Simulation summary

formula & theory & remark & result \\
\hline
RuO$_{2}$(100) on a TiO$_{2}$(100) [P4$_{2}$/mnm] substrate, fit 3 & r²SCAN+rVV10 & this method failed a lab check: work of separation & interfacial work of separation 2.80 J/m^2 \\
LaZn(100) on an In(110) substrate & r²SCAN+rVV10 & - & interfacial work of separation 1.94 J/m^2; shortest distance across the interface 2.83 Å; CPD -0.0682 eV \\
YAlO$_{3}$(001) on an YTaO$_{4}$(001) substrate & r²SCAN+rVV10 & - & interfacial work of separation 2.22 J/m^2; shortest distance across the interface 1.84 Å; dipole-induced potential shift at the interface -1.08 eV \\
Re(0001) bonded to TiO2-ended SrTiO$_{3}$(001) & r²SCAN+rVV10 & this method failed a lab check: a work of adhesion's change between two substrates & interfacial work of separation 1.76 J/m^2; effective work of adhesion min(W$_{sep}$, 2γ_metal) 1.76 J/m^2; contact angle (CA) 117 deg \\
Fm-3m Li2S(111) on P63mc PbI2(0001) [4H polytype] & r²SCAN+rVV10 & - & interfacial work of separation 0.194 J/m^2; shortest distance across the interface 3.05 Å; dipole-induced potential shift at the interface -0.0574 eV \\
P3221 SiO2(01-11) on F-43m BeS(110) & r²SCAN+rVV10 & - & interfacial work of separation 0.684 J/m^2; shortest distance across the interface 1.49 Å; dipole-induced potential shift at the interface -0.758 eV \\
P63/mmc Ti(10-11) on Cmm2 V2MoO8(010) & r²SCAN+rVV10 & this method failed a lab check: work of separation & interfacial work of separation 5.24 J/m^2 \\
Pd(111) bonded to baddeleyite-structured ZrO$_{2}$(001) & r²SCAN+rVV10 & this method failed a lab check: a work of adhesion's change between two substrates & interfacial work of separation 1.46 J/m^2; effective work of adhesion min(W$_{sep}$, 2γ_metal) 1.46 J/m^2; contact angle (CA) 103 deg \\
Ta(100) on a rhombohedral GeTe(11$\bar{2}$0) substrate, fit 2 & r²SCAN+rVV10 & this method failed a lab check: work of separation & interfacial work of separation 3.57 J/m^2 \\
NaF(100) on a Ba$_{3}$As$_{2}$O$_{8}$(01$\bar{1}$2) substrate & r²SCAN+rVV10 & - & interfacial work of separation 0.481 J/m^2; shortest distance across the interface 2.20 Å; dipole-induced potential shift at the interface -0.448 eV \\
I4/mmm NbPd3(101) on Fm-3m LaSb(100) & r²SCAN+rVV10 & - & interfacial work of separation 2.38 J/m^2; shortest distance across the interface 2.59 Å; CPD 0.589 eV \\
MoSe$_{2}$(0001) on a CuBS$_{2}$(110) substrate & r²SCAN+rVV10 & - & interfacial work of separation 0.280 J/m^2; shortest distance across the interface 3.31 Å; dipole-induced potential shift at the interface 0.0830 eV \\
cubic TaN(100) on a Sc$_{2}$O$_{3}$(100) substrate & r²SCAN+rVV10 & this method failed a lab check: work of separation & interfacial work of separation 1.35 J/m^2 \\
La(111) on YOF(0001) (rhombohedral oxyfluoride structure) & r²SCAN+rVV10 & this method failed a lab check: a work of adhesion's change between two substrates & interfacial work of separation 0.840 J/m^2; effective work of adhesion min(W$_{sep}$, 2γ_metal) 0.841 J/m^2; contact angle (CA) 90.7 deg \\
Fm-3m LiBr(100) on Fd-3m Si(100) & r²SCAN+rVV10 & - & interfacial work of separation 0.406 J/m^2; shortest distance across the interface 2.90 Å; dipole-induced potential shift at the interface -0.170 eV \\
BiOCl(001) on a NaCl(100) substrate, fit 2 & r²SCAN+rVV10 & - & interfacial work of separation 0.179 J/m^2; shortest distance across the interface 3.33 Å; dipole-induced potential shift at the interface -0.140 eV \\